| Formula | Space group | System | Theory | Remark | Result | lab value |
|---|---|---|---|---|---|---|
| CrFCl2 | #71 | +2% biaxial strain in the (001) plane, other dimensions held | vdW-DF-C09 | doubtful | hole mass (harmonic mean over directions) 2.761 m_e | - |
| LiLuNiPb | #216 | +0.5% biaxial strain in the (001) plane | DFT-r2SCAN | - | hole mass (harmonic mean over directions) 0.216 m_e; energy relative to the unstrained cell 0.417 meV/atom; mean in-plane stress, positive in tension 0.766 GPa | - |
| ordered Zr0.75Ti0.25O2 | #121 | +1.6% biaxial strain in the (001) plane | mBJ | doubtful | hole mass (harmonic mean over directions) 2.041 m_e | - |
| C3H6MoN2O6 | P21/m | at 3 GPa | r²SCAN+rVV10 | doubtful: the result may have an error that comes from the set-up or the analysis | hole mass (harmonic mean over directions) 4.259 m_e | - |
| KLiNb2S6 | #146 | +3% biaxial strain in the (10-10) plane, other dimensions held | DFT-r2SCAN | doubtful | hole mass (harmonic mean over directions) 0.871 m_e | - |
| 6H-SiC | P63mc | +5.4% shear strain between [11-20] and [1-100] | GFN1-xTB (tight binding) | - | hole mass (harmonic mean over directions) 0.980 m_e; energy relative to the unstrained cell 14.05 meV/atom; shear stress 7.384 GPa | SiC (6H, P63mc): hole mass 1 m_e (p-type, Hall measurements) |
| TlBiF6 | R-3 | - | DFT-PBEsol | - | hole mass (harmonic mean over directions) 2.952 m_e | - |
| Ag2HgGeS2Te2 | Aem2 | - | TASK | doubtful | hole mass (harmonic mean over directions) 0.852 m_e | - |
| BaPbSn2O6 | #155 | - | TASK | doubtful | hole mass (harmonic mean over directions) 2.314 m_e | - |
| K3AsS4 | I-43m | on the lattice of Rb3AsS4 | DFT (LDA) | - | hole mass (harmonic mean over directions) 1.451 m_e | - |
| rhombohedral Lu6UO12 | - | - | DFT-PBEsol | doubtful | hole mass (harmonic mean over directions) 2.377 m_e | - |
| C4Br4S3 | #2 | - | r²SCAN+D3(BJ) | doubtful | hole mass (harmonic mean over directions) 2.865 m_e | - |
| GaAlSe3 | #36 | -1.2% biaxial strain in the (010) plane | r²SCAN+D3(BJ) | - | hole mass (harmonic mean over directions) 1.115 m_e; energy relative to the unstrained cell 3.373 meV/atom; mean in-plane stress, positive in tension -1.948 GPa | - |
| Cs4Mg2Cd2Sb3As | #42 | at 0.5 GPa | DFT-PBEsol | doubtful: the gap is so narrow that the bands may be inverted | hole mass (harmonic mean over directions) 0.376 m_e | - |
| Sn4AtI7 | #8 | - | r²SCAN+rVV10 | - | hole mass (harmonic mean over directions) 0.777 m_e | - |
| Sr3Bi2S6 | #166 | - | TASK | - | hole mass (harmonic mean over directions) 2.402 m_e | - |